Computed values

| formula | space group | system | functional | remark | result |
|---|---|---|---|---|---|
| gas-phase dissociative ionization e⁻ + TaCl(NMe2) → TaCl + NMe2⁺ + 2 e⁻ | - | - | CCSD(T)//ωB97X-D3(BJ) | not checked against measurements; a ground state's spin is unsure; the ion is taken intact, though it has a lower isomer | thermochemical threshold energy at 0 K 13.23 eV |
| WCl5 on the bare p(2×2)-reconstructed Ge(100) surface with buckled dimers | - | adsorbed without dissociation, 0.78/nm² | r2SCAN+rVV10 | the gap nearly closes, so it's sensitive to the cell and method | net Bader charge on the adsorbate -0.71 e; vacuum level shift on adsorption 0.51 eV; magnitude of the adsorbate's Hirshfeld spin moment 1.33 μB |
| H12Si108 model of a-Si:H with 10% H | - | reaction Si-H + HF → Si-F + H2 of one molecule with one Si-H bond, one typical site, bond length 1.5 Å, first shell of attacked Si: H 1.50 Å, Si 2.30 Å, Si 2.30 Å, Si 2.36 Å, first shell of leaving H: 1 Si | rev-vdW-DF2 on r2SCAN+rVV10 geometries | barely checked against measurements; a learned potential made the glass; some cells of the glass have a lower form; probably about 0.2 eV too low, to judge by coupled cluster on molecules | transition-state energy (relative to the free gas and the empty glass) 1.12 eV |
| wurtzite AlN(0001) sandwiched between short-circuited Ru(0001) electrodes | - | 8 cation planes thick, hcp Ru strained to fit the film, abrupt single-domain model, planes counted from the interface that the polarization points away from | r2SCAN+rVV10 | not checked against measurements | out-of-plane polar cation-anion offset in cation plane 1 0.57 Å; out-of-plane polar cation-anion offset in cation plane 2 0.59 Å; out-of-plane polar cation-anion offset in cation plane 3 0.59 Å; out-of-plane polar cation-anion offset in cation plane 4 0.59 Å; out-of-plane polar cation-anion offset in cation plane 5 0.59 Å; out-of-plane polar cation-anion offset in cation plane 6 0.59 Å |
| bond-breaking step that turns adsorbed Hf(NH2) into adsorbed Hf(NH) plus hydrogen adatom on Hf/N-terminated HfN(100) | - | - | r2SCAN+rVV10//rev-vdW-DF2 | the same calculation in rev-vdW-DF2 missed its lab check; the program warned about an electronic state; the barrier may be too low, as DFT didn't follow the whole path | activation barrier from the adsorbed reactant 0.79 eV |
| the gas-phase ion-pair formation e⁻ + InMe2(AsH3) → InMe2⁻ + AsH3⁺ + e⁻ | - | - | B2GP-PLYP-D3(BJ)//ωB97X-D3(BJ) | not checked against measurements | thermochemical threshold energy at 0 K 8.64 eV |
| amorphous InGaZnO4 of low density (5.24 g/cm³) | - | O atom (bonded to 2 Ga and 1 Zn at 1.83 to 1.89 Å), defect-free, quenched sample 6 | LAK on r2SCAN geometries | such values missed their lab check; a learned potential made the glass | quadrupole coupling C_Q of ¹⁷O 5.23 MHz |
| N on S's site beside N on S's site in the same plane in free-standing monolayer 2H-MoS2 | - | - | hybrid DFT (HSE06) | not checked against measurements | formation energy when neutral (from N2 gas and α-S) 4.39 eV |
| α-Si3N4 | P31c | Pt at an interstitial site (Pt_i) | DD-RSH-CAM | a lower state may be missing; spin-orbit coupling matters here, and is left out; less sure for a partly filled d or f shell; a charge may not be stable; the carriers may be the host's own; this method missed its lab check | transition level above valence band (+3/+2) 0.08 eV; transition level below conduction band (+3/+2) 7.17 eV |
| regular Hf-O bond near the interface of HfO2 on Si(001) | - | 1.7 Å into the amorphous HfO2 from interface 1, the upper (001) face of Si against HfO2, total charge 0, reaction: among the atoms of Hf-O + H2, a step that breaks Si-O and H-H and forms Si-H, O-Hf and O-H | hybrid DFT (HSE06) | one path at one site in one model; an end point may not be fully relaxed; the path dips below its start; not checked against measurements | energy of the initial state relative to the neutral site alone and H2 in the gas 0.36 eV |
| bare Ru(0001) | - | HfCl4 adsorbed on a full inhibitor layer of hexanethiol (bound by HexSH → C6H13S* + ½ H2; 5.7 per nm²), less one molecule per cell,, 1.57 nm² cell, gas at 10 Pa | transition-state theory on rev-vdW-DF2//r2SCAN+rVV10 | not checked against measurements; with estimated vibrations | log10 of the equilibrium fractional coverage by the intact molecule, ignoring reactions (250 °C) -9.2 |
| β-ZrF4(-111) | - | reaction Zr* + 4 F* + 2 Hacac(g) → Zr vacancy + ZrF2(acac)2(g) + 2 HF(g) at a top Zr atom (originally bonded to 6 F), 1.80 nm² cell | r2SCAN+rVV10 | this method missed its lab check on which materials etch | overall reaction energy per atom removed 2.31 eV |
| OH-terminated amorphous SiO2 (4.1 OH nm⁻²) | - | reaction BuCCH → C6H9* + H* (by C-H scission, opening one of the surface's Si-O bonds; BuCCH = 1-hexyne), at a gas pressure of 10 Pa, in a 1.45 nm² simulation cell | transition-state theory on rev-vdW-DF2//r2SCAN+rVV10 | this method missed its lab check on sticking probabilities; a higher saddle may lie on the way; one patch of a glass that a learned potential made; the slab has a lower form; with estimated vibrations | log10 of the rate constant of the reaction from the adsorbed state in s⁻¹ (250 °C) -7.4 |
| Al3Ni2 | P-3m1 | (10-12) slab, outer planes as cut: Al/AlNi/AlNi/Al at depths of 0.0/0.7/1.3/2.0 Å, axes: 4.0 × 4.0 × 4.9 Å | rev-vdW-DF2 | not checked against measurements | surface energy (at mid-range chemical potentials) 1.99 J/m²; surface energy (Al-poor limit) 2.04 J/m²; surface energy (Al-rich limit) 1.94 J/m² |
| aqueous conversion of [Co(C6H4O2)(H2O)4] (octahedral, quartet, ligand bound by 2 phenolic O) to [Co(C6H5O2)(OH)(H2O)2] (trigonal bipyramidal, quartet, ligand bound by 1 phenolic O and 1 phenolic OH, protonated at coordinated phenolic O) | - | balanced by liquid water; ligand, in any protonation state: catecholate | r2SCAN-D4/SMD//B3LYP-D4 with no outer waters | not checked against measurements | standard Gibbs energy change at 25 °C 16.6 kJ/mol |
| electron-induced dipolar dissociation of gaseous SbCl2I into Cl⁻ and SbClI⁺ | - | - | CCSD(T)//ωB97X-D3(BJ) | not checked against measurements | thermochemical threshold energy at 0 K 7.72 eV |
| threefold-coordinated Ge with two Si and one Ge neighbours and an unpaired dangling bond, near SiO2 on relaxed Si0.25Ge0.75(001) | - | 1.4 Å into the Si0.25Ge0.75 from interface 1, total charge 0, reaction: Ge• + H2O → Ge-OH + H | DFT (r2SCAN) | one path at one site in one model; the released atom ends up bonded, not free; only H's modes are counted; not checked against measurements | zero-point correction to the forward barrier (with hydrogen) -0.221 eV; zero-point correction to the forward barrier (with deuterium) -0.157 eV; zero-point correction to the reverse barrier (with hydrogen) -0.097 eV; zero-point correction to the reverse barrier (with deuterium) -0.069 eV; zero-point correction to the reaction energy (with hydrogen) -0.124 eV; zero-point correction to the reaction energy (with deuterium) -0.088 eV |
| free-standing Hf0.5Zr0.5O2 slab (parent phase: polar orthorhombic Pca21, orientation: (001), cation layers: 3) | - | polar c axis, layer-by-layer Hf/Zr ordering, coverage of 2 H2O on each face with 1 H⁺ relocated from the positive to the negative face, both per 26 Å² | r2SCAN+rVV10 | not checked against measurements; sensitive to the arrangement of H; the k-mesh can miss a band edge | electron affinity (from the bulk band edge, polarization's positive face) 1.57 eV; electron affinity (from the bulk band edge, polarization's negative face) 1.10 eV |
| amorphous Ga2O3 (a-Ga2O3) | - | Ga atom (bonded to 5 O; 3.77 Å from the defect) at interstitial H (charge -1; as H on metal; nearest metals Ga at 1.6 Å, Ga at 2.8 Å, Ga at 2.9 Å, Ga at 3.0 Å and Ga at 3.2 Å) | DFT (r2SCAN) | not checked against measurements; a learned potential made the glass; usually not the lowest form at this charge; without the cell's charged background, about 0.2 eV higher per unit of positive charge; with the core hole its sign may differ | initial-state Ga 1s binding-energy shift (relative to its element's mean in the defect-free film) 0.05 eV; initial-state Ga 1s binding-energy shift (relative to the same atom without the defect) -0.14 eV |
| OH-terminated amorphous Al2O3 (7.2 OH nm⁻²) | - | reaction CH3O3S* + H2 → MeSO3H + H* at a full inhibitor layer of methanesulfonic acid (bound by MeSO3H + OH* → CH3SO3* + H2O; 3.6 per nm²), slab cell with a surface area of 1.11 nm² | r2SCAN+rVV10 | this method missed its lab check on layers' densities and losses; a lower path may exist; one patch of a glass that a learned potential made; the reference surface relaxed to a lower form; the slab has a lower form | activation barrier (from the adsorbed state) 2.12 eV; transition-state energy (relative to the separated reactants) 2.06 eV |
| the gas-phase dissociative electron attachment e⁻ + MeSH → CH3 + SH⁻ | - | parent molecule: methanethiol | CCSD(T)//ωB97X-D3(BJ) | not checked against measurements | thermochemical threshold energy at 0 K 0.85 eV |
| HCl(ads) + O(ads) → OH(ads) + Cl(ads) on Al-terminated Al3Ti(110) | - | - | optB88-vdW//rev-vdW-DF2 | the same calculation in rev-vdW-DF2 missed its lab check; a lower minimum lies just before the saddle; no saddle was found on the path; the top lies below the separated reactants or products | energy of the proposed path's top above the separately adsorbed reactants -0.12 eV |
| w-Ga0.75Sc0.25N with 6.25% O on the anion sublattice and 2.08% compensating vacancies on the cation sublattice | - | stress-free, Ga35Sc12N45O3 SQS supercell, one configuration | DFT-PBEsol | the same calculation in r2SCAN+rVV10 missed its lab check | optical permittivity perpendicular to c 5.99; optical permittivity along c 6.16 |
| elementary step Mo(C6H6)(CO)* → Mo(C6H6)* + CO* on Mo(110) at an O precoverage of 8.0 nm⁻² | - | lateral cell area: 1.12 nm² | rev-vdW-DF2 | this method puts whole depositions too far uphill; the layer rearranges into a higher form than its reference, and a lower one may exist | reaction energy (each species adsorbed separately) 0.54 eV |